DFT results

a-SiO₂ (4.1 Si-CH₃/nm²), etch step (*O)3Si(CH3) + HF(g) + HF(g) → (*O)3SiF + CH4(g) + HF(g) (HF replacing CH3, with a second HF as the proton's relay), Si site with initial Si-O bond lengths of 1.61, 1.64 and 1.66 Å and Si-C of 1.84 Å, cleavage of the 1.84 Å bond, 1.45 nm² surface cell by r2SCAN+rVV10 (remark: not checked against measurements; one patch of a glass that a learned potential made; one site of one small amorphous model) -> co-adsorption energy of both molecules before reaction (negative if bound) -0.99 eV